Computed values

[r²SCAN] Ti3Pt2NiGe3 (11-20) [P3m1], 8.2 Å film: surface energy = 2.15 J/m²
[HISS] Fe3Ni (0001) [R-3m], 5.7 Å film (remark: doubtful: it includes the strain energy of another functional's geometry): surface energy = 1.86 J/m²
[r2SCAN+D3(BJ)-ATM] Cu7In6 (10-11) [R-3m], 4.4 Å film: surface energy = 1.00 J/m²
[GGA-PBEsol] CuS2 [R-3m], (10-10) surface, 8.4 Å film (remark: doubtful: the cells may differ in a second way, such as a distortion that only some of them made, so their differences needn't come from the stated change): surface energy = 0.42 J/m²